a tunnelling model on HSE06 with spin–orbit coupling predicts that the phosphorus impurity occupying silicon site 1 in plane 3, surrounded by 4 Si, at an amorphous Ti₀.₃₃Si₀.₆₇ contact on silicon (sample 4) has a log10 of the contact resistivity in Ω cm² of -9.45.